First-principles data

O interstitial near the amorphous HfO2/amorphous In2O3 interface, site 2.4 Å deep on the a-HfO2 side of interface 1, coordination 1 Hf + 2 O for q = +2, 2 Hf + 2 In for q = -2; HSE06 (remark: one site in one model; the defect moves or rebonds away from this site; this method missed its lab check); thermodynamic charge-state transition energy (0/-2) measured from the valence band top of amorphous In2O3 1.52 eV; separation between the amorphous In2O3 conduction-band edge and the 0/-2 trap level, E_C − E_t 0.52 eV; thermodynamic charge-state transition energy (0/-2) measured from the valence band top of amorphous HfO2 1.81 eV; separation between the amorphous HfO2 conduction-band edge and the 0/-2 trap level, E_C − E_t 3.74 eV